Computed values

[Cu(C2H8N2)(H2O)3]²⁺(aq), square pyramidal, doublet, ligand bound by 2 amine N; ligand, in any protonation state: ethylenediamine; B3LYP-D4/C-PCM with no outer waters; shortest bond length from Cu to the ligand's amine N: 2.013 Å; longest bond length from Cu to the ligand's amine N: 2.023 Å; length of the shortest Cu–OH₂ bond: 2.039 Å; longest Cu–OH2 bond length: 2.278 Å